Q: What does MACE-MPA-0 (machine-learned potential) give for In1 Mg3 Ni2 Rh2 (Fmmm, orthorhombic)?
A: The E_f is -0.36 eV atom⁻¹.

Task: estimate the DFT-r2SCAN result for Cd1 S1 Te3 Zn3 (Cm, monoclinic).
Answer: density 5.449 g/cm³, average nearest-neighbor distance ⟨dNN⟩ 2.497 Å, a 8.580 Å, unit-cell edge length b 8.545 Å, cell parameter along the c axis 7.353 Å and ∠(a, c) of the conventional cell 125.1 deg

Q: What does DFT-r2SCAN give for D022 VNi3 (+1.5% biaxial strain in the (001) plane, other dimensions held) (remark: without LO-TO splitting)?
A: The maximum zone-center phonon frequency (no LO-TO splitting) is 259 cm^-1.

Task: estimate the vdW-DF3-opt2 result for Cu1 Sc1 Se2 (P-3m1, trigonal) (remark: doubtful: the gap is so narrow that the bands may be crossed or inverted).
Answer: theoretical bandgap 0.09 eV

Task: estimate the HSEsol result for CaAlNi4 (F-43m) (on the lattice of CaMgNi4).
Answer: density of states N(E) averaged over approximately EF ± 0.2 eV 0.462 states/eV per atom

Task: estimate the rVV10 result for Ga1 In1 O3 (Cmc21, orthorhombic) (-0.75% uniaxial strain along [100]).
Answer: lowest ω_opt(Γ) (< 0 if imaginary) 67.78 cm^-1

Task: estimate the DFT-r2SCAN result for SnSi2 (Imma) (at 0.5 GPa).
Answer: density of states N(E) averaged over approximately EF ± 0.2 eV 0.079 states/eV per atom

Q: What does DFT-r2SCAN give for Ag2 Pb1 Se4 Zn1 (I-4, tetragonal) (on the lattice of Ag2ZnGeSe4)?
A: The average nearest-neighbor distance ⟨dNN⟩ is 2.460 Å and the average Pb-site bond length (4 nearest neighbors) is 2.620 Å.